{"formula": "wurtzite GaN", "sg": "P63mc", "case": "Mn on Ga's site, charge 0, spin 2, about C3v symmetry, nucleus: Mn with 4 N at 1.91 to 2.01 Å, part of the defect and with the most spin", "xc": "r2SCAN on HSE06 geometries", "remark": "transition-metal guests' couplings missed their lab check; the orbital term is left out, and may be large", "A_iso(⁵⁵Mn) [MHz]": -72.9, "uniaxial hyperfine parameter b of manganese-55 (defined by A∥ = a + 2b) [MHz]": -29.3}
{"formula": "silicon-I", "case": "B_Si-Mn_i complex, charge 0, spin 2, about Cs symmetry, nucleus: Mn with 1 B at 2.25 Å and 9 Si at 2.41 to 2.81 Å, part of the defect and with the most spin", "xc": "DD-PBE0 on HSE06 geometries", "remark": "transition-metal guests' couplings missed their lab check; the orbital term is left out, and may be large", "A_iso(⁵⁵Mn) [MHz]": -88.9, "uniaxial hyperfine parameter b of manganese-55 (defined by A∥ = a + 2b) [MHz]": -12.6}